compound & symmetry & system & functional & bulk modulus [GPa] \\
\hline
ZrCoGeH & P4/nmm & - & DFT (r2SCAN) & 164 \\
InCo2Ta2 & P4/mbm & - & DFT (r2SCAN) & 190 \\
NiSc2B6 & P4/mbm & - & DFT-PBE & 196 \\
terbium metaborate & Ibam & - & DFT-PBE & 143 \\
CoMn & Pm-3m & - & DFT (r2SCAN) & 206 \\
AuCu4Sc & P63mc & - & DFT (r2SCAN) & 145 \\
BeCr2B2 & P4/mbm & - & DFT (r2SCAN) & 267 \\
NiCoLiSi & F-43m & - & DFT (r2SCAN) & 159 \\
BeAl2C2 & P63/mmc & - & DFT-PBE & 168 \\
Fe2SiP & Pmn21 & NSP calculation & DFT (r2SCAN) & 230 \\
Pd2KP & P4/nmm & - & DFT (r2SCAN) & 37 \\
LaRu4AlGe3 & I4mm & - & DFT (r2SCAN) & 158 \\
Zn5Rh3 & Cmmm & - & r2SCAN+rVV10 & 178 \\
RbPt2HgTl & Pmmm & - & DFT (r2SCAN) & 62 \\
VCrP & P4/nmm & - & DFT-PBE & 210 \\
BeNi6Si2 & P-62m & NSP calculation & DFT (r2SCAN) & 220 \\